Calculated properties

tetragonal CsIO4 (I4_1/a)
functional: r2SCAN meta-GGA
crystal density: 4.13 g/cc
formation energy with respect to competing phases: 104 meV atom⁻¹
E_coh per atom: 2.97 eV per atom
experiment: CsIO4 (Pnma): density 4.26 g/cm³